DFT results

1. Y2TiPd6 [P6/mmm]: DFT-LDA computed band gap 0.00 eV
2. RbKSnCl6 [I-4]: HSE06 hybrid DFT computed band gap 4.23 eV